At the r2SCAN+U level, the lanthanum nickel manganese oxide La2NiMnO6 in P2_1/c, No. 14 shows a bulk over shear modulus of 2.05, a longitudinal sound speed of 6.31 km/s, a transverse sound speed of 3.43 km/s, a mean sound speed of 3.83 km/s, a Debye temperature of 503 K and a minimum lattice thermal conductivity of 1.4 W/(m K).

At the r2SCAN+rVV10 level, Mg2Sn2AsP3 in C2, No. 5 shows a bulk over shear modulus of 2.22, a longitudinal sound speed of 5.16 km/s, a transverse sound speed of 2.74 km/s, a mean sound speed of 3.06 km/s, a Debye temperature of 310 K and a minimum lattice thermal conductivity of 0.69 W/(m K).

According to DFT (r2SCAN), MgPd6Al8 intermetallic in R-3, No. 148 (remark: metallic, and in good metals electrons carry most of the heat) has a bulk over shear modulus of 2.01, a longitudinal sound speed of 6.04 km/s, a transverse sound speed of 3.31 km/s, a mean sound speed of 3.69 km/s, a Debye temperature of 434 K and a minimum lattice thermal conductivity of 1.1 W/(m K).

According to r2SCAN+U, the strontium gadolinium cobalt oxide SrGd2Co2O7 in P2_1, No. 4 has a bulk over shear modulus of 2.52, a longitudinal sound speed of 5.73 km/s, a transverse sound speed of 2.92 km/s, a mean sound speed of 3.27 km/s, a Debye temperature of 424 K and a minimum lattice thermal conductivity of 1.2 W/(m K).

According to DFT (r2SCAN), the scandium indium sulfide Sc2InS4 in Fd-3m, No. 227 (remark: metallic, and in good metals electrons carry most of the heat) has a bulk over shear modulus of 2.82, a longitudinal sound speed of 4.95 km/s, a transverse sound speed of 2.43 km/s, a mean sound speed of 2.73 km/s, a Debye temperature of 287 K and a minimum lattice thermal conductivity of 0.68 W/(m K).

According to DFT (r2SCAN), GdWO4Cl in C2/m has a bulk over shear modulus of 3.74, a longitudinal sound speed of 4.16 km/s, a transverse sound speed of 1.85 km/s, a mean sound speed of 2.09 km/s, a Debye temperature of 237 K and a minimum lattice thermal conductivity of 0.64 W/(m K).

According to r2SCAN+rVV10, C8H14ClNO in P2_1, No. 4 has a bulk over shear modulus of 2.82, a longitudinal sound speed of 3.95 km/s, a transverse sound speed of 1.94 km/s, a mean sound speed of 2.18 km/s, a Debye temperature of 312 K and a minimum lattice thermal conductivity of 1.0 W/(m K).

At the r2SCAN+rVV10 level, Rb3Zr2P5S18 in Cc, No. 9 shows a bulk over shear modulus of 2.73, a longitudinal sound speed of 2.99 km/s, a transverse sound speed of 1.48 km/s, a mean sound speed of 1.66 km/s, a Debye temperature of 165 K and a minimum lattice thermal conductivity of 0.37 W/(m K).

At the r2SCAN+rVV10 level, C8H9NO4S in P-1, No. 2 shows a bulk over shear modulus of 2.37, a longitudinal sound speed of 3.44 km/s, a transverse sound speed of 1.79 km/s, a mean sound speed of 2.00 km/s, a Debye temperature of 279 K and a minimum lattice thermal conductivity of 0.86 W/(m K).

According to DFT (r2SCAN), the niobium copper germanide NbCuGe2 in P4/nmm, No. 129 (remark: metallic, and in good metals electrons carry most of the heat) has a bulk over shear modulus of 1.77, a longitudinal sound speed of 5.70 km/s, a transverse sound speed of 3.24 km/s, a mean sound speed of 3.60 km/s, a Debye temperature of 433 K and a minimum lattice thermal conductivity of 1.1 W/(m K).

According to r2SCAN+rVV10, the yttrium carbide Y3C in Immm, No. 71 (remark: metallic, and in good metals electrons carry most of the heat) has a bulk over shear modulus of 1.52, a longitudinal sound speed of 4.95 km/s, a transverse sound speed of 2.93 km/s, a mean sound speed of 3.25 km/s, a Debye temperature of 327 K and a minimum lattice thermal conductivity of 0.69 W/(m K).

According to r2SCAN+rVV10, the barium tin phosphide BaSn2P2 in R-3m, No. 166 has a bulk over shear modulus of 1.39, a longitudinal sound speed of 4.23 km/s, a transverse sound speed of 2.56 km/s, a mean sound speed of 2.83 km/s, a Debye temperature of 280 K and a minimum lattice thermal conductivity of 0.57 W/(m K).

According to DFT (r2SCAN), the calcium titanium oxide Ca2TiO4 in Fddd, No. 70 has a bulk over shear modulus of 2.45, a longitudinal sound speed of 6.83 km/s, a transverse sound speed of 3.51 km/s, a mean sound speed of 3.93 km/s, a Debye temperature of 482 K and a minimum lattice thermal conductivity of 1.3 W/(m K).

According to r2SCAN+U, UNb2O7 in Cmcm has a bulk over shear modulus of 3.24, a longitudinal sound speed of 6.34 km/s, a transverse sound speed of 2.97 km/s, a mean sound speed of 3.34 km/s, a Debye temperature of 422 K and a minimum lattice thermal conductivity of 1.2 W/(m K).

According to DFT (r2SCAN), TaVCr in Imma (remark: metallic, and in good metals electrons carry most of the heat) has a bulk over shear modulus of 2.37, a longitudinal sound speed of 5.78 km/s, a transverse sound speed of 3.00 km/s, a mean sound speed of 3.36 km/s, a Debye temperature of 412 K and a minimum lattice thermal conductivity of 1.1 W/(m K).

According to DFT (r2SCAN), Ba3Sc2MoO9 in P-3m1 has a bulk over shear modulus of 1.59, a longitudinal sound speed of 6.65 km/s, a transverse sound speed of 3.88 km/s, a mean sound speed of 4.31 km/s, a Debye temperature of 533 K and a minimum lattice thermal conductivity of 1.4 W/(m K).

At the DFT (r2SCAN) level, Sr2NiAuSn4 intermetallic in Amm2, No. 38 (remark: metallic, and in good metals electrons carry most of the heat) shows a bulk over shear modulus of 2.06, a longitudinal sound speed of 3.68 km/s, a transverse sound speed of 2.00 km/s, a mean sound speed of 2.23 km/s, a Debye temperature of 224 K and a minimum lattice thermal conductivity of 0.49 W/(m K).

At the r2SCAN+rVV10 level, Sn4OS3 in Pmn2_1, No. 31 shows a bulk over shear modulus of 1.83, a longitudinal sound speed of 3.00 km/s, a transverse sound speed of 1.69 km/s, a mean sound speed of 1.88 km/s, a Debye temperature of 191 K and a minimum lattice thermal conductivity of 0.42 W/(m K).

At the DFT (r2SCAN) level, GdBi2O4I in P4/mmm, No. 123 shows a bulk over shear modulus of 1.79, a longitudinal sound speed of 3.83 km/s, a transverse sound speed of 2.17 km/s, a mean sound speed of 2.41 km/s, a Debye temperature of 270 K and a minimum lattice thermal conductivity of 0.64 W/(m K).

At the DFT (r2SCAN) level, Ti5CO2N2 in R-3m (remark: metallic, and in good metals electrons carry most of the heat) shows a bulk over shear modulus of 1.72, a longitudinal sound speed of 9.19 km/s, a transverse sound speed of 5.26 km/s, a mean sound speed of 5.84 km/s, a Debye temperature of 814 K and a minimum lattice thermal conductivity of 2.4 W/(m K).

According to DFT (r2SCAN), stannite CuZn2GaSe4 has a bulk over shear modulus of 2.17, a longitudinal sound speed of 4.49 km/s, a transverse sound speed of 2.40 km/s, a mean sound speed of 2.68 km/s, a Debye temperature of 283 K and a minimum lattice thermal conductivity of 0.65 W/(m K).

According to DFT (r2SCAN), the thulium nickel arsenide TmNi4As2 in P4_2/mnm, No. 136 (remark: metallic, and in good metals electrons carry most of the heat) has a bulk over shear modulus of 2.39, a longitudinal sound speed of 5.17 km/s, a transverse sound speed of 2.68 km/s, a mean sound speed of 3.00 km/s, a Debye temperature of 374 K and a minimum lattice thermal conductivity of 1.0 W/(m K).

At the DFT (r2SCAN) level, Mn2Pd3Al intermetallic in P2/m, No. 10 (remark: metallic, and in good metals electrons carry most of the heat) shows a bulk over shear modulus of 2.70, a longitudinal sound speed of 5.02 km/s, a transverse sound speed of 2.50 km/s, a mean sound speed of 2.81 km/s, a Debye temperature of 342 K and a minimum lattice thermal conductivity of 0.94 W/(m K).

According to r2SCAN+rVV10, Ga4TeSe3 in P63mc has a bulk over shear modulus of 1.59, a longitudinal sound speed of 3.30 km/s, a transverse sound speed of 1.93 km/s, a mean sound speed of 2.14 km/s, a Debye temperature of 215 K and a minimum lattice thermal conductivity of 0.45 W/(m K).

At the DFT (r2SCAN) level, LaY6In intermetallic in P4/mmm, No. 123 (remark: metallic, and in good metals electrons carry most of the heat) shows a bulk over shear modulus of 1.59, a longitudinal sound speed of 3.78 km/s, a transverse sound speed of 2.21 km/s, a mean sound speed of 2.45 km/s, a Debye temperature of 230 K and a minimum lattice thermal conductivity of 0.45 W/(m K).

According to DFT (r2SCAN), LaScAg2 intermetallic in P4/mmm, No. 123 (remark: metallic, and in good metals electrons carry most of the heat) has a bulk over shear modulus of 2.74, a longitudinal sound speed of 3.76 km/s, a transverse sound speed of 1.86 km/s, a mean sound speed of 2.09 km/s, a Debye temperature of 218 K and a minimum lattice thermal conductivity of 0.51 W/(m K).

According to DFT (r2SCAN), K3Tl3PtO8 in R-3m has a bulk over shear modulus of 2.23, a longitudinal sound speed of 4.20 km/s, a transverse sound speed of 2.23 km/s, a mean sound speed of 2.49 km/s, a Debye temperature of 293 K and a minimum lattice thermal conductivity of 0.75 W/(m K).

According to DFT (r2SCAN), Gd2(CN2)NI in Cmmm has a bulk over shear modulus of 2.06, a longitudinal sound speed of 4.58 km/s, a transverse sound speed of 2.49 km/s, a mean sound speed of 2.78 km/s, a Debye temperature of 318 K and a minimum lattice thermal conductivity of 0.79 W/(m K).

At the DFT (r2SCAN) level, CsLiBaP2O7 in P2_1/c, No. 14 shows a bulk over shear modulus of 1.91, a longitudinal sound speed of 4.08 km/s, a transverse sound speed of 2.27 km/s, a mean sound speed of 2.52 km/s, a Debye temperature of 295 K and a minimum lattice thermal conductivity of 0.74 W/(m K).

According to r2SCAN+rVV10, the gallium aluminum antimonide GaAlSb2 in R3m, No. 160 has a bulk over shear modulus of 1.70, a longitudinal sound speed of 4.54 km/s, a transverse sound speed of 2.61 km/s, a mean sound speed of 2.90 km/s, a Debye temperature of 281 K and a minimum lattice thermal conductivity of 0.58 W/(m K).

According to DFT (r2SCAN), Ba4Pt3 intermetallic in I-43d, No. 220 (remark: metallic, and in good metals electrons carry most of the heat) has a bulk over shear modulus of 2.58, a longitudinal sound speed of 2.55 km/s, a transverse sound speed of 1.29 km/s, a mean sound speed of 1.44 km/s, a Debye temperature of 135 K and a minimum lattice thermal conductivity of 0.28 W/(m K).

According to DFT (r2SCAN), the gallium aluminum nitride Ga3AlN4 in P-43m, No. 215 has a bulk over shear modulus of 1.72, a longitudinal sound speed of 8.08 km/s, a transverse sound speed of 4.63 km/s, a mean sound speed of 5.14 km/s, a Debye temperature of 685 K and a minimum lattice thermal conductivity of 1.9 W/(m K).